Computed values

formula & space group & system & theory & remark & result \\
\hline
Ti$_{4}$Mg$_{2}$CN & P$\bar{3}$m1 & P incorporated on the C sublattice, 1/4 substitution & OFR2 & - & density of states within about 0.4 eV of the Fermi level 0.677 states/eV per atom \\
IrTaCa (101) surface & P4/nmm & 11.2 Å thick film & DFT (PBEsol) & - & surface energy 1.7 J/m² \\
ordered In$_{0.25}$Al$_{0.75}$As & Pmm2 & Cd incorporated on the In sublattice, 1/4 substitution & hybrid DFT (HSE06) & - & theoretical widest gap near the Fermi level 1.782 eV; theoretical gap between filled and empty levels 0.000 eV \\
Si2GeC2 & Cm & - & AM05 & doubtful: it includes the strain energy of another functional's geometry & energy of mixing from Ge3C2 and Si3C2 in the Imm2 structure -34.17 meV/atom \\
W2V2S7Se & P3m1 & neutral V-on-W antisite (site 2 of 2), 36-atom cell & TM & - & density of states within about 0.4 eV of the Fermi level 0.302 states/eV per atom; spin polarisation near the Fermi level -14.77 %; net spin moment of the cell 5.165 μB; largest spin moment on one atom 0.830 μB \\
Sc$_{2}$Y$_{2}$Ge$_{2}$N & I4/mmm & - & DFT (PBEsol) & without LO-TO splitting & top optical phonon 539 cm⁻¹ \\
CdHgSTe & I212121 & neutral Hg-on-S antisite, 32-atom cell & DFT (r2SCAN) & - & mean outward shift of the defect site's first shell of neighbours 0.155 Å; largest shift of a host atom 0.695 Å \\
WZr$_{2}$Ge$_{2}$ (100) surface & P4/mbm & 6.8 Å thick film & r2SCAN+SOC & - & surface energy 2.4 J/m² \\
Ni$_{2}$PdIrSi$_{2}$ & P4mm & - & DFT (r2SCAN) & - & lattice constant a 3.496 Å; lattice constant c 6.054 Å \\
GaZn$_{3}$Nb$_{2}$ & R$\bar{3}$m & Hf incorporated on the Nb sublattice, 1/8 substitution & optB88-vdW & - & density of states within about 0.4 eV of the Fermi level 0.476 states/eV per atom \\
Ni$_{2}$LaMgP$_{2}$ & P$\bar{3}$m1 & Li incorporated on the Mg sublattice, 1/4 substitution & r2SCAN+SOC & - & substitution energy -0.2 eV \\
Mo2S3Te & C2/m & sheet, 3 layers & HSE12s & - & theoretical smallest direct gap 1.741 eV; hole mass (harmonic mean over directions) 0.893 m_e \\
Ce$_{4}$B$_{3}$C$_{5}$ & Pmm2 & - & SevenNet-0 (machine-learned potential) & - & bulk modulus 130 GPa \\
HfZr3Se8 & R-3m & sheet, 2 layers & HSE06+D3 & - & theoretical band gap 1.1 eV \\
AlAgAu$_{4}$Mg$_{2}$ (11$\bar{2}$0) surface & R$\bar{3}$m & 9.1 Å thick film & DFT (PBEsol) & - & density of states within about 0.2 eV of the Fermi level 0.317 states/eV per atom \\
UCsO$_{3}$Br & P2$_{1}$/m & - & HLE17 & doubtful & hole mass (harmonic mean over directions) 2.585 m_e \\
Sn$_{4}$Zn$_{2}$Sr$_{3}$ & C2/m & - & DFT (r2SCAN) & - & energy of formation -0.6 eV per atom \\
PtCa$_{2}$SrBa & P2/m & - & DFT (r2SCAN) & - & density of states within about 0.4 eV of the Fermi level 0.767 states/eV per atom \\
Sc$_{2}$Y$_{2}$CSb$_{2}$ & I4/mmm & neutral missing C atom, supercell size: 35 atoms & DFT (r2SCAN) & - & mean outward shift of the defect site's first shell of neighbours 0.063 Å; largest shift of a host atom 0.169 Å \\
InAsF6 & R-3 & (11-20) surface, 3.8 Å film & DFT (r2SCAN) & - & ionization potential 8.0 eV \\
IrCo$_{2}$AlY$_{2}$ & C2/m & - & WC & - & density of states within about 0.4 eV of the Fermi level 1.049 states/eV per atom \\
Sn$_{2}$Al$_{3}$CoSc$_{3}$ & P31m & In incorporated on the Al sublattice, 1/9 substitution & DFT (PBEsol) & - & substitution energy 0.6 eV \\
AlRu$_{4}$Nb$_{2}$Ti & R$\bar{3}$m & neutral missing Ru atom (next to 3 Al, 4 Nb and 1 Ti), 32-atom host supercell, chemical potentials taken from the elemental phases & SevenNet-0 (machine-learned potential) & - & defect formation energy 1.6 eV \\
calcium stannate (CaSnO$_{3}$) & Cmcm & (110) surface, 12.0 Å thick film & DFT-LDA & - & electron affinity 4.4 eV \\
NaTbS2 & R-3m & (11-20) surface, 7.9 Å film & DFT (PBEsol) & - & largest spin moment on one atom 5.868 μB \\
aluminum (Al) & I4/mmm & - & WC+SOC & - & density of states within about 0.4 eV of the Fermi level 0.396 states/eV per atom \\
CdCu$_{2}$GeS$_{3}$Te & Cm & As incorporated on the S sublattice (site 1 of 2), 1/12 substitution & DFT (r2SCAN) & - & substitution energy 1.4 eV \\
Ti4InSiC2 & P-6m2 & (11-20) surface, 7.7 Å film & vdW-DF2 & - & density of states within about 0.2 eV of the Fermi level 0.658 states/eV per atom \\
AlGaInSb$_{3}$ & P2 & Tl incorporated on the In sublattice, 1/4 substitution & DD-PBE0 & - & theoretical widest gap near the Fermi level 0.391 eV; theoretical gap between filled and empty levels 0.391 eV \\
NiSn2 & Fm-3m & - & hybrid DFT (HSE06) & - & theoretical band gap 0.0 eV \\
TiBaAs$_{2}$O$_{8}$ & P$\bar{3}$ & neutral interstitial Ti, 36-atom host supercell, chemical potentials taken from the elemental phases & DFT (r2SCAN) & doubtful & defect formation energy -2.5 eV \\
Al$_{3}$Au$_{2}$IrZrHf$_{2}$ & Amm2 & neutral missing Zr atom, 36-atom host supercell, chemical potentials taken from the elemental phases & rev-vdW-DF2 & doubtful: it includes the strain energy of another functional's geometry & defect formation energy 3.5 eV \\